First-principles data

Br substituting for Se in skippenite (Bi2Se2Te) (R-3m) (1 in 14) was studied in r²SCAN+D3(BJ) (remark: doubtful), where its substitution energy E_sub equals -0.08 eV.
An antimony-on-bismuth substitution (Sb_Bi) (site 2 of 2) in rhombohedral HfBi2CaO6 (R3) (1 in 6) was studied in GGA-PBEsol, where its substitution energy E_sub equals 0.15 eV.
A hafnium-on-zirconium substitution (Hf_Zr) (site 4 of 4) in monoclinic VZr4CN4 (Cm) (1 in 12) was studied in GGA-PBEsol, where its substitution energy E_sub equals 0.08 eV.
Sb substituting for Se (site 2 of 2) in CdZnSeTe (I212121) (1 in 8) was studied in LDA (remark: doubtful), where its substitution energy E_sub equals 1.75 eV.
An antimony-on-lead substitution (Sb_Pb) (site 3 of 3) in monoclinic ordered PbHf0.75Ti0.25O3 (Pm) (1 in 8) was studied in BEEF-vdW (remark: doubtful: it includes the strain energy of another functional's geometry), where its substitution energy E_sub equals 1.76 eV.
Within GGA-PBEsol, a copper-on-cobalt substitution (Cu_Co) in cubic Co4IrTi (F-43m) (1 in 16) is found to have a substitution energy E_sub of 0.38 eV.
Within r²SCAN+SOC, a lithium-on-aluminum substitution (Li_Al) in purple plague (AuAl2) (Fm-3m) (1 in 32) (remark: doubtful) is found to have a substitution energy E_sub of 0.33 eV.
Ge substituting for Al in gamma-TiAl (P4/mmm) (1 in 16) was studied in r²SCAN, where its substitution energy E_sub equals -0.24 eV.
I substituting for Se (next to 1 Rh and 2 Sb) in a sheet of RhSbSe4 (1 in 24) was studied in HSE (remark: doubtful: it includes the strain energy of another functional's geometry), where its substitution energy E_sub equals 0.53 eV.
Within HSE, a manganese-on-titanium substitution (Mn_Ti) in beta-aluminium titanate (Cmcm) (1 in 6) is found to have a substitution energy E_sub of 5.14 eV.
A germanium-on-indium substitution (Ge_In) in tetragonal ordered In0.25Ga0.25Al0.5N (P-42c) (1 in 4) was studied in SOGGA, where its substitution energy E_sub equals 0.75 eV.
Within MACE-MPA-0 (machine-learned potential), a silicon-on-gallium substitution (Si_Ga) in trigonal ordered In0.375Ga0.125Al0.5P (P3m1) (1 in 4) is found to have a substitution energy E_sub of 0.86 eV.
Ti substituting for Ta (next to 2 Ir and 6 W) in Ta4W3Ir (Pmmm) (1 in 16) was studied in r²SCAN, where its substitution energy E_sub equals -0.08 eV.
Within r²SCAN, a gallium-on-tungsten substitution (Ga_W) in monoclinic zinc tungstate (1 in 4) (remark: doubtful) is found to have a substitution energy E_sub of 8.13 eV.
A sulfur-on-selenium substitution (S_Se) (site 4 of 10) in triclinic Nb3Se5 (P1) (1 in 30) was studied in BLYP (remark: doubtful: it includes the strain energy of another functional's geometry), where its substitution energy E_sub equals -0.36 eV.
Within r²SCAN+rVV10, a magnesium-on-hafnium substitution (Mg_Hf) in 1T-hafnium ditelluride (1 in 9) is found to have a substitution energy E_sub of 1.68 eV.
Within HSE, Pb substituting for Ga in Pd4Ga3Ge (R3) (1 in 12) (remark: doubtful: it includes the strain energy of another functional's geometry) is found to have a substitution energy E_sub of 1.70 eV.
A tin-on-germanium substitution (Sn_Ge) in LiNbO3-type zinc metagermanate (1 in 8) was studied in r²SCAN, where its substitution energy E_sub equals 0.03 eV.
Within LDA, an iodine-on-sulfur substitution (I_S) (site 2 of 3) in rhombohedral ordered CdS0.6Te0.4 (R3m) (1 in 12) (remark: doubtful: it includes the strain energy of another functional's geometry) is found to have a substitution energy E_sub of 0.61 eV.
Within vdW-DF-C09, a tin-on-bismuth substitution (Sn_Bi) (12-fold site) in tetragonal Bi2Ba5O2 (P4/mmm) (1 in 8) (remark: doubtful: it includes the strain energy of another functional's geometry) is found to have a substitution energy E_sub of 1.25 eV.
Within AM05, a gold-on-platinum substitution (Au_Pt) (site 1 of 3) in tetragonal Al3Pt4La2Si (P-4m2) (1 in 16) (remark: doubtful: it includes the strain energy of another functional's geometry) is found to have a substitution energy E_sub of 0.83 eV.
A magnesium-on-titanium substitution (Mg_Ti) in cubic Ir7Ti4Si6 (Im-3m) (1 in 8) was studied in HSE, where its substitution energy E_sub equals 0.16 eV.
Within HSE, a gallium-on-boron substitution (Ga_B) (9-fold site) in monoclinic Pd5Ba2B4 (C2/m) (1 in 12) (remark: doubtful: it includes the strain energy of another functional's geometry) is found to have a substitution energy E_sub of 0.78 eV.
P substituting for N (site 2 of 7) in YSc5AlN7 (Cm) (1 in 14) was studied in SevenNet-0 (machine-learned potential), where its substitution energy E_sub equals 1.66 eV.
A niobium-on-titanium substitution (Nb_Ti) in cubic PdTi3 (Pm-3n) (1 in 24) was studied in PET-OMat-S (machine-learned potential), where its substitution energy E_sub equals 0.16 eV.
Within mBEEF, N substituting for S (site 1 of 2) in Y4CS3 (I4/mmm) (1 in 12) (remark: doubtful: it includes the strain energy of another functional's geometry) is found to have a substitution energy E_sub of 1.39 eV.
I substituting for Br in Fr2LuAgBr6 (I4/mmm) (1 in 18) was studied in r²SCAN+D4, where its substitution energy E_sub equals 0.64 eV.
Within r²SCAN, an arsenic-on-selenium substitution (As_Se) (8-fold site) in tetragonal zirconium diselenide (P4/nmm) (1 in 16) is found to have a substitution energy E_sub of 1.22 eV.
Within r²SCAN+D3(BJ)-ATM, Ca substituting for Zr in ZrO2 (P42/nmc) (1 in 16) is found to have a substitution energy E_sub of 7.20 eV.
Within r²SCAN, an indium-on-tin substitution (In_Sn) in orthorhombic ordered Sn0.2Si0.8 (Imm2) (1 in 10) is found to have a substitution energy E_sub of 0.44 eV.
Within r²SCAN+SOC, a lanthanum-on-titanium substitution (La_Ti) in cubic SnTi3 (Pm-3m) (1 in 24) is found to have a substitution energy E_sub of 1.21 eV.
A palladium-on-silver substitution (Pd_Ag) (8-fold site) in triclinic Zn2Ag3Mg3 (P-1) (1 in 12) was studied in GGA-PBEsol, where its substitution energy E_sub equals -1.00 eV.